Simulation summary

Bi2MoO6 (space group Pbca) was studied in r²SCAN, where its mean net atomic charge of Bi from Bader analysis equals 2.01 e, its mean net atomic charge of Mo from Bader analysis equals 2.90 e and its mean net atomic charge of O from Bader analysis equals -1.15 e.

Within r2SCAN+rVV10, ZrSnTe4 (space group Cmc21) is found to have a hole DOS mass m_dh of 0.63 mₑ, a N_V (300 K) of 1.2e+19 per cm³ and an E(VB) − E(VB−1) of 0.34 eV.

Cs3LiF4 (space group C2/m) was studied in r²SCAN, where its DOS effective mass m_d* of the conduction band equals 0.48 mₑ, its 300 K effective density of conduction-band states N_C equals 8.3e+18 per cm³, its spacing of the two lowest CBs equals 0.48 eV, its hole eff. mass equals 8.6 mₑ, its hole DOS mass m_dh equals 9.4 mₑ and its N_V (300 K) equals 7.2e+20 per cm³.

Within r2SCAN+rVV10, C13H9Cu2N3O4 (space group Pc) is found to have an energy above the convex hull of 237 meV per atom, a cohesive energy E_c of 5.23 eV per atom and a density of 2.11 g/cm3.

Cs2TiSe4 (space group C2/m) was studied in r2SCAN+rVV10 shifted to the HSE06 gap, where its calculated onset energy in excess of the band gap E_g equals 0.16 eV, its direct-transition absorption onset at α = 10 × 10⁴ cm⁻¹ equals 2.98 eV, its linear absorption coefficient (direct transitions, 589 nm) equals 0.00 per μm and its ideal solar conversion efficiency of a 0.5 micron thick PV cell without phonon-assisted absorption equals 9.5 %.

Within r2SCAN with spin–orbit coupling, C9H7FO4 (space group P-1) is found to have a r2SCAN-calculated gap including spin-orbit effects of 3.34 eV.

Within r²SCAN, Cd2OS (space group Pnma) is found to have an electric field gradient (EFG) V_zz at oxygen nuclei of -1.70 ×10²¹ V/m², an asymmetry parameter of the electric field gradient at O of 0.04, a modulus of the oxygen nuclear quadrupole coupling e²Qq/h of 1.05 MHz, a highest O NQR frequency of 0.316 MHz, an electric field gradient (EFG) V_zz at sulfur nuclei of 3.41 ×10²¹ V/m² and an asymmetry parameter of the electric field gradient at S of 0.00.

CoNbSe4 (space group Pmn21) was studied in r2SCAN+rVV10, where its mean net atomic charge of Co from Bader analysis equals 0.45 e, its mean net atomic charge of Nb from Bader analysis equals 1.67 e and its mean net atomic charge of Se from Bader analysis equals -0.53 e.

Within r²SCAN, Ba2ZnNbO6 (space group Fm-3m) is found to have a mean net atomic charge of Ba from Bader analysis of 1.60 e, a mean net atomic charge of Zn from Bader analysis of 1.44 e, a mean net atomic charge of Nb from Bader analysis of 2.78 e and a mean net atomic charge of O from Bader analysis of -1.24 e.

Within r²SCAN, MgNi2RhN (space group P4/mmm) is found to have an absorptive part of the interband relative permittivity at 3 eV of 9.8 and an absorptive part of the interband relative permittivity at 5 eV of 6.4.

USnBr6 (space group P-1) was studied in r2SCAN+rVV10, where its elastic modulus c44 equals 4.6 GPa, its elastic modulus c55 equals 4.6 GPa, its elastic modulus c66 equals 3.6 GPa, its elastic modulus c14 equals 0.4 GPa, its elastic modulus c15 equals 0.5 GPa and its elastic modulus c16 equals -0.5 GPa.

Within r²SCAN, K6Zn3F14 (space group P3) is found to have a net magnetization of 0.09 Bohr magnetons per atom.

InVSe2 (space group P-6m2) was studied in r²SCAN, where its G-modulus equals 21.6 GPa, its modulus of elasticity equals 55.4 GPa, its transverse contraction ratio equals 0.28, its density equals 5.95 g/cm3, its incompressibility K equals 41.9 GPa and its universal anisotropy factor A_U equals 3.3.

Yb2CdGe2 (space group P4/mbm) was studied in r²SCAN, where its reflectivity at 450 nm equals 45 %, its reflectivity at 550 nm equals 40 %, its reflectivity at 633 nm equals 47 % and its reflectivity at 650 nm equals 48 %.

CsCu2IBrCl (space group P21/m) was studied in r2SCAN+rVV10 shifted to the HSE06 gap, where its refractive index at 589 nm for light polarized at 38° to a equals 1.98, its real part of the refractive index for E ∥ b at 589 nm equals 2.01 and its refractive index at 20° from [001] at a wavelength of 589 nm equals 2.05.

Ba3Sr5Cu5Co3O24 (space group P1) was studied in r2SCAN+U, where its formation energy per atom equals -1.68 eV per atom.